Formula	System	Theory	Remark	Result
polar orthorhombic (Pca21) Hf0.5Zr0.5O2 with Al on 6.25% of the cation sites, Ga on 6.25% of the cation sites and compensating vacancies on 3.12% of the O sites	stress-free, one quasi-random Hf14Zr14Al2Ga2O62 cell, lowest unconstrained path found for polarization reversal in 32 formula units	PBEsol	not checked against measurements; the polar phase is strongly distorted	ΔEsw (switching barrier) 69.4 meV per formula unit
polar orthorhombic (Pca21) HfO2	(001) film at -3% biaxial strain, uniform polarization reversal with oxygen crossing the cation planes, through Pbcm	r2SCAN	not checked against measurements	ΔEsw (switching barrier) 162.3 meV per formula unit; spontaneous polarization Ps (half the switched charge along c) 67.0 μC/cm2
Sc-doped wurtzite AlN with Sc on 8.33% of cation sites	σ = 0, Al44Sc4N48 SQS (one configuration), homogeneous P reversal, wurtzite → h-BN-like → inverted wurtzite	r²SCAN+rVV10	not checked against measurements	ΔEsw (switching barrier) 182.9 meV per formula unit; energy of the polarization-reversed state with respect to the starting state, for a fixed dopant arrangement 0.0 meV per formula unit
Hf0.5Zr0.5O2 in the polar orthorhombic Pca2_1 structure with Al replacing 6.25% and Ge replacing 3.12% of the cations, charge-balanced by vacancies on 1.56% of the O sites	all stresses relaxed to zero, one SQS model Zr15Hf14Al2GeO63, homogeneous (not domain-wall) switching with polar and spacer layers swapped	LDA	not checked against measurements	ΔEsw (switching barrier) 29.5 meV per formula unit; energy of the polarization-reversed state with respect to the starting state, for a fixed dopant arrangement 23.5 meV per formula unit; spontaneous polarization Ps (half the switched charge along c) 40.5 μC/cm2
HfO2 in the polar orthorhombic Pca2_1 structure with La replacing 6.25% and Ce replacing 3.12% of the cations, charge-balanced by vacancies on 1.56% of the O sites	fully relaxed, one Hf29La2CeO63 SQS, uniform shift-across (SA) switching path through Pbcm, O passing through the cation planes	LDA	not checked against measurements	ΔEsw (switching barrier) 145.0 meV per formula unit; energy of the polarization-reversed state with respect to the starting state, for a fixed dopant arrangement -0.7 meV per formula unit; spontaneous polarization Ps (half the switched charge along c) 69.0 μC/cm2
HfO2:Sr (Pca2₁, Sr on 6.25% of cation sites, 3.12% of O sites vacant for charge balance), dopants filling adjacent (010) cation planes in turn	stress-free Hf30Sr2O62 supercell, uniform polarization switching through the Pbcm phase, oxygen passing through the cation planes	r²SCAN+rVV10	not checked against measurements	ΔEsw (switching barrier) 200.7 meV per formula unit; energy of the polarization-reversed state with respect to the starting state, for a fixed dopant arrangement -0.1 meV per formula unit; spontaneous polarization Ps (half the switched charge along c) 64.9 μC/cm2
wurtzite AlN co-doped with Ca (12.5% of cation sites) and Ti (12.5% of cation sites)	σ = 0, Al36Ca6Ti6N48 SQS (one configuration), homogeneous P reversal, wurtzite → h-BN-like → inverted wurtzite	r2SCAN	not checked against measurements	ΔEsw (switching barrier) 177.4 meV per formula unit; energy of the polarization-reversed state with respect to the starting state, for a fixed dopant arrangement -4.2 meV per formula unit; spontaneous polarization Ps (half the switched charge along c) 122.4 μC/cm2
La-doped wurtzite Ga0.75Sc0.25N with La on 16.7% of cation sites	stress-free, one Ga28Sc12La8N48 SQS, most favourable unconstrained ferroelectric reversal path identified in a cell of 48 f.u.	r2SCAN	not checked against measurements	ΔEsw (switching barrier) 32.1 meV per formula unit